First-principles data

At the PBEsol on r2SCAN+rVV10 geometries level, a shorted capacitor of polar (Pca21) Hf0.5Zr0.5O2 (001) between Ta-ended TaN(111) electrodes (8 cation planes thick, ordered alloy, rock-salt TaN strained to fit the film, abrupt single-domain model, polarization counted from cubic fluorite, with 1/2 O added and 1/2 H added for each outermost cation at its top interface, polarized away from the top interface) (remark: not checked against measurements; an electrode reconstructed; an electrode reconstructed in the reference capacitor; includes any change in the interface's reconstruction) shows an energy change from the stoichiometric interface (relative to O2 and H2 at 0 K, uncorrected) of -5.22 eV per OH added. At the PBEsol with a finer k-mesh on r2SCAN+rVV10 geometries level, a metal-ferroelectric-metal stack of (111)-oriented Pca2_1 Hf0.5Zr0.5O2 and Rh(111) electrodes at zero bias (6 cation planes thick, ordered alloy, fcc Rh strained to fit the film, abrupt single-domain model, polarization counted from cubic fluorite, with 1/2 O added and 1/2 H added for each outermost cation at its top interface, polarized away from the top interface) (remark: not checked against measurements; includes any change in the interface's reconstruction) shows an energy change from the stoichiometric interface (relative to O2 and H2 at 0 K, uncorrected) of -2.40 eV per OH added. According to spin-polarized r2SCAN+rVV10 on geometries relaxed without spin, a short-circuited IrO2(100)/Hf0.5Zr0.5O2(001)/IrO2(100) capacitor with a polar Pca2_1 film and O-terminated electrodes (8 cation planes thick, ordered alloy, rutile IrO2 strained to fit the film, abrupt single-domain model, polarization counted from cubic fluorite, with 1/2 O added and 1/2 H added for each outermost cation at its top interface, polarized away from the top interface) (remark: not checked against measurements; the reference film became distorted at an interface; includes any change in the interface's reconstruction) has an energy change from the stoichiometric interface (relative to O2 and H2 at 0 K, uncorrected) of -0.85 eV per OH added. According to LDA on r2SCAN+rVV10 geometries, a polar Pca2_1 ZrO2(001) slab between the (110) faces of two tungsten electrodes shorted together (8 cation planes thick, bcc W strained to fit the film, abrupt single-domain model, polarization counted from cubic fluorite, with 1/2 O added and 1/2 H added for each outermost cation at its top interface, polarized away from the top interface) (remark: not checked against measurements; includes any change in the interface's reconstruction) has an energy change from the stoichiometric interface (relative to O2 and H2 at 0 K, uncorrected) of -4.99 eV per OH added.